Calculated properties

Crystal & Symmetry & Method & Mean atomic volume [Å³/atom] \\
\hline
Al$_{2}$MoSe$_{4}$ & P-1 & r2SCAN+rVV10 & 23.3 \\
YbSiBr$_{6}$ & R-3 & r2SCAN+rVV10 & 27.7 \\